compound  symmetry  case  method  remark  result
LaLuAl2O6  I-42m  at 3 GPa  PBE+D3(BJ)  -  hole mass (harmonic mean over directions) 1.094 m_e
Y2NBr3  Ibam  at 3 GPa  r²SCAN  -  hole mass (harmonic mean over directions) 0.663 m_e
Zn2GaAl3O8  Cm  +2% uniaxial strain along [010]  DFT-LDA  doubtful  hole mass (harmonic mean over directions) 1.461 m_e
CsSbF6  R-3  -  PBE+D3(BJ)  doubtful  hole mass (harmonic mean over directions) 7.952 m_e
SiGeN2O  P2_1  +2% biaxial strain in the (100) plane  GGA-PBEsol  doubtful  hole mass (harmonic mean over directions) 5.379 m_e
BaSrZr2O6  Pmm2  -  r²SCAN  doubtful  hole mass (harmonic mean over directions) 1.398 m_e
cubic CsSnBr3  Pm-3m  -  DFT-LDA  doubtful: the gap is so narrow that the bands may be inverted  hole mass (harmonic mean over directions) 0.026 m_e
VCoSi  F-43m  -3% biaxial strain in the (001) plane  WC  -  hole mass (harmonic mean over directions) 0.619 m_e
Zn2InAl3O8  R-3m  -  GGA-PBE  -  hole mass (harmonic mean over directions) 1.855 m_e
MgHg3Ge2Se8  C2  +1.6% biaxial strain in the (001) plane, other dimensions held  PBEsol+D3(BJ)  -  hole mass (harmonic mean over directions) 0.134 m_e; energy relative to the unstrained cell 4.361 meV/atom; mean in-plane stress, positive in tension 1.641 GPa
B6N5P  R3  -3.6% biaxial strain in the (0001) plane, other dimensions held  GGA-PBE  -  hole mass (harmonic mean over directions) 0.759 m_e
ScGe2SbS5  P3m1  -  GLLB-SC  -  hole mass (harmonic mean over directions) 0.700 m_e
B1 SrS  -  +3% uniaxial strain along [001], other dimensions held  PBEsol+D3(BJ)  -  hole mass (harmonic mean over directions) 0.496 m_e; energy relative to the unstrained cell 8.998 meV/atom; uniaxial stress, positive in tension 3.508 GPa
In2Ga3YN6  P3m1  -  GGA-PBEsol  -  hole mass (harmonic mean over directions) 0.362 m_e
Ge3SiO8  C2/m  -1.6% uniaxial strain along [001]  GGA-PBEsol  -  hole mass (harmonic mean over directions) 1.328 m_e; energy relative to the unstrained cell 1.583 meV/atom; uniaxial stress, positive in tension -3.292 GPa
SnGe2SiO8  Imm2  -  vdW-DF-C09  -  hole mass (harmonic mean over directions) 1.328 m_e
Hf3SnS8  P-3m1  -  r2SCAN+rVV10  -  hole mass (harmonic mean over directions) 0.886 m_e
In3Al2As4P  R3m  -  PBE+D3  -  hole mass (harmonic mean over directions) 0.089 m_e
PbCdSe2  R-3m  -  GGA-PBEsol  doubtful: the gap is so narrow that the bands may be inverted  hole mass (harmonic mean over directions) 0.404 m_e
Cs2MnNiI6  P-3m1  -  GGA-PBE  doubtful  hole mass (harmonic mean over directions) 2.371 m_e
Mo4SSe7  P3m1  +2% biaxial strain in the (0001) plane  GFN1-xTB (tight binding)  -  hole mass (harmonic mean over directions) 2.002 m_e
Ge4SSe3  Pmc2_1  -  DFT-LDA  -  hole mass (harmonic mean over directions) 0.348 m_e
Cs4NiAs2Cl12  R-3m  -  DFT-LDA  -  hole mass (harmonic mean over directions) 1.257 m_e; largest spin moment on one atom 1.314 μB
YSc2In2N5  R-3m  +1% uniaxial strain along [1-100]  GGA-PBEsol  -  hole mass (harmonic mean over directions) 0.416 m_e; energy relative to the unstrained cell 1.135 meV/atom; uniaxial stress, positive in tension 2.965 GPa
K3TaO8  I-42m  +0.8% biaxial strain in the (001) plane  SCAN  -  hole mass (harmonic mean over directions) 3.987 m_e
Cd5S3Se2  R3m  -  DFT-LDA  -  hole mass (harmonic mean over directions) 0.175 m_e
PbSrTi2O6  P4/mmm  at 5 GPa  GGA-PBE  -  hole mass (harmonic mean over directions) 0.498 m_e
BaPbZr2O6  I-42m  -  SCAN  -  hole mass (harmonic mean over directions) 1.235 m_e
HfTi3O8  Immm  +0.75% uniaxial strain along [010]  r²SCAN  -  hole mass (harmonic mean over directions) 2.761 m_e
Si9Ge3N16  P1  -  GGA-PBE  doubtful  hole mass (harmonic mean over directions) 1.495 m_e
Cs4BiTaCl12  R-3m  -0.5% biaxial strain in the (0001) plane  GGA-PBE  -  hole mass (harmonic mean over directions) 3.255 m_e; energy relative to the unstrained cell 0.063 meV/atom; mean in-plane stress, positive in tension -0.059 GPa
HfZr2TiO8  P2  at 6 GPa  GGA-PBEsol  doubtful  hole mass (harmonic mean over directions) 2.556 m_e